Simulation summary

RPBE predicts that v_Ag–Ru_Ag in Ag (in the most stable geometry along its diffusion pathway) (remark: a rival form or path lies close; the same calculation in PBEsol missed its lab check) has a P_min, lowest principal value of the elastic dipole tensor Pij (P > 0 for expansion) of -4.5 eV, a middle principal value of the elastic dipole tensor Pij (positive = expands the crystal) of -4.3 eV and a P1 (elastic dipole principal values ordered P1 ≥ P2 ≥ P3, positive for dilatation of the crystal) of -4.3 eV.

r2SCAN+rVV10 predicts that Pd(acac)2 adsorbate on a clean Cu(111) slab (0.67 intact molecules per nm²) has a net atoms-in-molecules (Bader) charge on the adsorbate of -0.05 e and a change in work function on adsorption (ΔΦ) of -1.15 eV.

HSE06 on r2SCAN geometries predicts that an O atom (bonded to 3 Ga; 2.53 Å from the defect) at an O vacancy (charge +2; the missing O was bonded to 3 Ga; nearest metals Ga at 2.4 Å, Ga at 2.5 Å, Ga at 2.6 Å, Ga at 3.5 Å and Ga at 3.5 Å) in Ga2O3 in the amorphous phase (remark: such values missed their lab check; a learned potential made the glass; includes a lasting rearrangement of the glass) has a C_Q(¹⁷O) of 6.37 MHz.

optB88-vdW//rev-vdW-DF2 gives AlH(Me-amd) adsorbed on Al/Ir-terminated IrAl(110) (Me-amd: N,N'-dimethylacetamidinate) (remark: the same calculation in rev-vdW-DF2 missed its lab check; a bond is so stretched that an adsorbate may be little more than its pieces) an energy of formation from Al(s), CH4(g), NH3(g) and H2(g) of 0.50 eV.

transition-state theory on rev-vdW-DF2//r2SCAN+rVV10 predicts that MoO2Cl2 adsorbed on a full inhibitor layer of (dimethylamino)trimethylsilane (bound by SiMe3(NMe2) + H* → SiC3H9* + C2H7N; 2.7 per nm²), less one molecule per cell, on a-Al2O3 with a surface OH coverage of 7.2 per nm² (at a gas pressure of 10 Pa, in a 1.11 nm² simulation cell) (remark: not checked against measurements; one patch of a glass that a learned potential made; the slab has a lower form; with estimated vibrations) has a log10 of the equilibrium fractional coverage of the molecular (non-dissociated) precursor state at 400 °C, ignoring its reactions of -3.9.

rev-vdW-DF2 gives bilayer MoSe2 capped with a single layer of WSe2 in an AbA BaB AbA arrangement (sites labeled bottom to top, uppercase for anions and lowercase for cations, strained to the same lattice parameter) (remark: not checked against measurements) a unit-cell parameter of 3.296 Å, an interlayer binding energy Eb per interface of 23.01 meV/Å², a ΔV (top vacuum − bottom vacuum) of 40.0 mV and an out-of-plane polarization P_2D (positive upward) of 0.354 pC/m.

HSE06 + transition-state theory with r2SCAN prefactors gives interstitial H in amorphous In-Ga-Zn oxide (In:Ga:Zn = 1:3:2) (mean over sites) (remark: a learned potential made the glass; not checked against measurements; in r2SCAN it would probably ionise first at some sites) a log10 of the hop rate (s⁻¹) for the lowest-barrier H jump between metal atoms, charge state -1, 100 °C of 2.2, a log10 of the hop rate (s⁻¹) for the lowest-barrier H jump between metal atoms, charge state -1, 250 °C of 5.2 and a log10 of the hop rate (s⁻¹) for the lowest-barrier H jump between metal atoms, charge state -1, 400 °C of 6.7.

r2SCAN+rVV10 gives a free-standing (100) film of 6 cation layers cut from rock salt (Fm-3m) MgO (bare) (remark: not checked against measurements) a tensile surface stress along the 2.96 Å in-plane lattice vector (compression negative) of 3.50 N/m, a surface stress f⊥ (perpendicular to the 2.96 Å cell edge, positive for tension) of 3.50 N/m and a magnitude of the surface shear stress along the 2.96 Å cell edge of 0.00 N/m.

r2SCAN+rVV10 gives an orthorhombic (Pca2_1) Hf0.5Zr0.5O2(001) ferroelectric capacitor with W(110) electrodes at zero bias (8 cation planes thick, ordered alloy, bcc W strained to fit the film, abrupt single-domain model, polarization counted from cubic fluorite, planes counted from the interface that the polarization points away from) (remark: not checked against measurements) a mean net Bader charge on the cations of cation layer 1 of 2.45 e, a mean net Bader charge on the cations of cation layer 2 of 2.67 e, a mean net Bader charge on the cations of cation layer 3 of 2.67 e, a mean net Bader charge on the cations of cation layer 4 of 2.67 e, a mean net Bader charge on the cations of cation layer 5 of 2.67 e and a mean net Bader charge on the cations of cation layer 6 of 2.67 e.

transition-state theory on HSE06//r2SCAN+rVV10 with r2SCAN+rVV10's prefactor predicts that a single H adatom on monolayer WSe2 (remark: the same calculation in r2SCAN+rVV10 missed its lab check on barriers) has a site-to-site jump frequency per path along the easiest direction at 25 °C of 2.5e-10 s⁻¹, a site-to-site jump frequency per path along the easiest direction at 100 °C of 9.6e-06 s⁻¹, a site-to-site jump frequency per path along the easiest direction at 250 °C of 1.7 s⁻¹ and a site-to-site jump frequency per path along the easiest direction at 400 °C of 1500 s⁻¹.

rev-vdW-DF2 predicts that CH3C(C)CH(a) → CH3CCH(a) + C(a), NiAl(110), Al/Ni termination (remark: this method missed its lab check) has a reaction barrier measured from the adsorbed reactant of 1.00 eV.

r2SCAN+rVV10 predicts that SiMe3(NMe2) adsorbed on bare rutile TiO2(110) (coverage 0.87 per nm², intact) (remark: not checked against measurements; depends on the slab's thickness) has a ΔE_ads (negative means binding) of -1.17 eV.

RPBE predicts that interstitial F in Nb (space group Im-3m) (in the lowest form on its migration path) (remark: the same calculation in PBEsol missed its lab check) has a trace of the relaxation volume tensor of 12.0 Å3.

ωB97M-V without VV10//ωB97X-D3(BJ) predicts that gaseous FeBr(CO) (name: bromo(carbonyl)iron) (remark: not checked against measurements) has a static isotropic electronic polarizability α_iso of 11.0 Å3.

PBE0-D3(BJ) gives gaseous ZrCl3(NHtBu) a dipole moment of 3.71 D, a HOMO energy level of -7.69 eV, a computed HOMO–LUMO gap of 5.65 eV, a zero-point correction of 370.7 kJ/mol, a S° at T = 298 K of 488 J/(mol K) and a strongest IR band position (harmonic) of 1243 cm-1.

one-shot HSE06 on r2SCAN+rVV10 orbitals and geometries predicts that a free-standing (101) film of 6 cation layers cut from tetragonal (P42/nmc) HfO2 (indexed on a 3.6 × 3.6 × 5.2 Å cell, bare, doped with 2 Gd for Hf and 1 O vacancy per 45 Å² cell, dopants in the outermost cation layer) (remark: not checked against measurements; the doped film is only metastable; the k-mesh can miss a band edge; 4f levels left out) has an ionisation energy I for the face near the dopant sites of 7.69 eV, an ionization energy (IE) on the side opposite the dopants of 7.83 eV, an electron affinity (E_vac − EC), near-dopant face of 1.97 eV, an electron affinity of the far surface of 2.11 eV and a computed E_gap (counting any surface states) of 5.72 eV.